Simulation summary

We ran r2SCAN ΔSCF on r2SCAN+rVV10 geometries on a C atom (in C10H9Ru; bonded to H, 2 C and Ru, and to Ru of the surface) of reacted RuCp2 (split into C10H9Ru (on Al and Ru) and H (on Ru)) on clean RuAl(110) surface (at a coverage of 1.00/nm²) (remark: its lab check passed, but had no case like this; other products may be lower) and found that its core-level C 1s binding energy (from the Fermi level, calibrated to one measured line) is 284.50 eV.
When a C atom (in CH3; bonded to 3 H, and to 3 Co of the surface) of reacted SiMe3Cl (split into C2H6Si (on Co), CH3 (on Co) and Cl (on Co)) on clean (0001) surface of cobalt (at a coverage of 1.19/nm²) is calculated with RPBE ΔSCF on r2SCAN+rVV10 geometries (remark: its lab check passed, but had no case like this; other products may be lower), the core-level C 1s binding energy (from the Fermi level, calibrated to one measured line) is 283.94 eV.
We ran PBEsol ΔSCF on r2SCAN+rVV10 geometries on a C atom (in C2H6Ga; bonded to 3 H and Ga; one of 2 alike) of reacted GaMe3 (split into C2H6Ga (on As) and CH3 (on Ga)) on clean GaAs(110) surface (at a coverage of 0.74/nm²) (remark: its lab check passed, but had no case like this; other products may be lower) and found that its core-level C 1s binding energy (from the vacuum level of the adsorbate-free surface, calibrated to one measured line) is 288.79 eV.
When a C atom (in a molecule with no bond to the surface; bonded to 3 H and N; one of 4 alike) of intact adsorbed Hf(NEtMe)4 on CH3-terminated amorphous SiO2 (4.1 Si-CH3 nm⁻²) (at a coverage of 0.69/nm²) is calculated with r2SCAN ΔSCF on r2SCAN+rVV10 geometries (remark: its lab check passed, but had no case like this; one small patch, and a learned potential made the glass), the core-level C 1s binding energy (from the vacuum level of the adsorbate-free surface, calibrated to one measured line) is 290.09 eV.
When a C atom (bonded to 2 H, C and S) of intact adsorbed EtSH on pristine α-Al2O3(0001) (at a coverage of 0.73/nm²) is calculated with PBEsol ΔSCF on r2SCAN+rVV10 geometries (remark: its lab check passed, but had no case like this), the core-level C 1s binding energy (from the vacuum level of the adsorbate-free surface, calibrated to one measured line) is 291.29 eV.
When a C atom (in CH3Ga; bonded to 3 H and Ga) of reacted GaMe3 (split into CH3Ga (on Ru) and 2 × CH3 (on Ru)) on clean (0001) surface of ruthenium (at a coverage of 0.99/nm²) is calculated with r2SCAN ΔSCF on r2SCAN+rVV10 geometries (remark: its lab check passed, but had no case like this; other products may be lower), the core-level C 1s binding energy (from the Fermi level, calibrated to one measured line) is 283.69 eV.
We ran PBEsol ΔSCF on r2SCAN+rVV10 geometries on a C atom (bonded to H, O and 2 C) of intact adsorbed iPrOH on Ir(111) with a quarter monolayer of O adsorbed at fcc hollows in a (2×2) pattern (at a coverage of 0.98/nm²) and found that its core-level C 1s binding energy (from the Fermi level, calibrated to one measured line) is 286.10 eV.
When a C atom (bonded to O and Co) of intact adsorbed CoCp(CO)2 on clean amorphous InGaZnO4 surface (at a coverage of 0.86/nm²) is calculated with PBEsol ΔSCF on r2SCAN+rVV10 geometries (remark: its lab check passed, but had no case like this; one small patch, and a learned potential made the glass; a bond of the surface opens; less sure, as electrons probably drifted into a level that the hole pulls down), the core-level C 1s binding energy (from the vacuum level of the adsorbate-free surface, calibrated to one measured line) is 292.81 eV.